DFT results

An Er substitutional on In in ZB indium(III) arsenide (neutral charge state) was studied in r²SCAN + T-matrix and Boltzmann transport (remark: this method missed its lab check; the host's gap nearly or wholly closes in this functional), where its threshold defect concentration (lowering the lattice thermal conductivity at 300 K by 10%) equals 7.2e+18 cm⁻³ and its threshold defect concentration (lowering the lattice thermal conductivity at 300 K by 50%) equals 1.6e+20 cm⁻³.

H_i defect in amorphous Ga-Zn oxide, cation ratio Ga:Zn = 1:5 (site mean, EF set to the CBM, μ = ½E(H₂)) was studied in HSE06 (relaxed in HSE06) (remark: a learned potential made the glass; not checked against measurements), where its formation energy (charge +1) equals -0.46 eV and its formation energy (charge -1, counting only the hydride at -1) equals 0.54 eV.